First-principles data

## Ca₄IrGa₁₂ [Im-3m]
r2SCAN results
iridium 5d occupation number per atom: 8.1
occupied Ir 5d band centre relative to E_F: -2.82 eV
gallium 4s occupation number per atom: 1.3
occupied Ga 4s band centre relative to E_F: -5.87 eV
gallium 4p occupation number per atom: 2.2
occupied Ga 4p band centre relative to E_F: -2.94 eV

## Cs₃AcTa₂O₈ [P-3m1]
r2SCAN results
average QTAIM charge of Cs: 0.86 e
average QTAIM charge of Ac: 2.36 e
average QTAIM charge of Ta: 2.75 e
average QTAIM charge of O: -1.31 e

## FrK₂Yb(PO₄)₂ [P-3m1]
r2SCAN results
spontaneous magnetization: 0.053 T

## BaRhAl₄Si₂ [P4/mmm]
r2SCAN results
first-neighbor distance r(Si–Si): 2.47 Å
nearest-neighbour bond length d(Rh–Al): 2.54 Å
nearest-neighbour bond length d(Ba–Si): 3.27 Å

## Cu₄ScS₄ [I-42m]
r2SCAN results
volume per atom: 17.9 Å³ per atom

## CsIrWO₆ [Imma]
r2SCAN results
D(E_F): 0.33 per eV per atom

## MgCu14Si [Amm2]
r2SCAN results
ρλ product along the least favorable axis: 12.0 ×10⁻¹⁶ Ω m²

## Sr₃Cu₂Cd₂P₄ [P-3m1]
HSE06 results
calculated E_g: 0.96 eV